hexagonal BP [P6₃/mmc], uniaxial strain ε = +1% along [11̄00] by GFN1-xTB (tight binding) -> strain energy Es 1.733 meV per atom, uniaxial stress (+ tensile, − compressive) 3.526 GPa
monoclinic NbW₂CN₂ [C2], applied [100]–[010] shear of +0.75% by PET-OMat-S (machine-learned potential) -> strain energy Es 0.388 meV per atom, τ 1.591 GPa